Q: What does r2SCAN meta-GGA give for kesterite Cu2ZnSiSe4?
A: The frequency of the most intense Raman mode is 213 cm⁻¹, the % of total integrated Raman intensity in the dominant peak is 40, the scattering efficiency of the strongest Raman line is 6100 ×10⁻⁹ per cm per sr, the combined scattering efficiency of all Raman-active modes is 15000 ×10⁻⁹ per cm per sr and the average electronic dielectric constant is 8.36.